Calculated properties

| crystal | symmetry | functional | result |
|---|---|---|---|
| InNaO2 | I-42d, No. 122 | DFT (r2SCAN) | static dielectric constant 7.5 |
| Be2Ge2PBi2As | P1 | DFT (r2SCAN) | density 6.239 g/cm³; mean distance to the nearest neighbour 2.320 Å; lattice constant a 5.684 Å; lattice constant b 5.695 Å; lattice constant c 6.933 Å; mean distance from As to its 4 nearest neighbours 2.364 Å |